According to HSE06+D3, triclinic C14H12Cl6Si2 in P-1 (+1.5% (001) biaxial strain) has a unit-cell parameter a of 6.536 Å, a length of lattice vector b of 8.751 Å, a unit-cell edge length c of 9.432 Å, a ρ of 1.580 g cm⁻³, a mean distance to the closest neighbouring atom of 1.318 Å and a shortest C–X distance (X in the first shell) of 1.082 Å. According to r²SCAN, monoclinic Y2SnTe4 in Cm (at 1 GPa) has a calculated band gap of 0.79 eV. At the HSE level, trigonal TiV3In2Ge2 in P3m1 shows a density of electronic states g(E) within roughly 0.2 eV on either side of the Fermi level of 0.606 states/eV per atom. At the MACE-MPA-0 (machine-learned potential) level, Ba2GdSbO6 double perovskite shows a cell volume per atom of 15.8 Å³/atom. At the PET-OMat-S (machine-learned potential) level, Na2In2S3Te in C2 (on the lattice of Ag2In2S3Te) shows a bulk modulus of 35 GPa. At the optB88-vdW level, tetragonal InBAsSb in P4/mmm shows a cell volume per atom of 21.7 Å³/atom. According to GGA-PBEsol, monoclinic Sc8Ge2N2Se3S in C2/m has a density of electronic states g(E) within roughly 0.4 eV on either side of the Fermi level of 0.344 states/eV per atom. According to r²SCAN, cubic Ba2IrZnS6 in Fm-3m has a density of electronic states g(E) within roughly 0.2 eV on either side of the Fermi level of 1.257 states/eV per atom, an arithmetic mean of the Voigt and Reuss shear moduli of 16.58 GPa, a VRH Young's modulus of 46.18 GPa, an elastic constant C11 of 93.85 GPa, an elastic constant C12 of 60.45 GPa and an elastic constant C44 of 16.50 GPa. According to GGA-PBEsol, trigonal AlGaN2 in P3m1 (+2.4% uniaxial deformation along [11-20], cell otherwise fixed) has a me* of 0.22 mₑ. According to HISS, tetragonal carbon dioxide in P42/mnm has a calculated lowest direct bandgap of 9.753 eV. At the r²SCAN level, Au5Ag in P-62m shows a density of electronic states g(E) within roughly 0.2 eV on either side of the Fermi level of 0.279 states/eV per atom. At the PET-OMat-S (machine-learned potential) level, monoclinic Sc4GeAsTe2 in P2/m shows a bulk modulus of 70 GPa.